Calculated properties

Ir(111)-(2×2) with 0.25 ML of O in fcc sites, surface Ir atom (bonded to 9 Ir, and to F of the adsorbate; 1.2 Å below the adsorbate-free surface's top heavy atom; one of 2 alike) beside reacted F2 (split into 2 × F (on Ir)), 0.98 nm⁻² coverage / RPBE ΔSCF on r2SCAN+rVV10 geometries (remark: its lab check passed, but had no case like this; other products may be lower) / binding energy of the Ir 4f7/2 photoemission line (zero at the Fermi level, calibrated using one measured line) 60.83 eV / Ir 4f7/2 relative binding energy (substrate line set to zero) 0.02 eV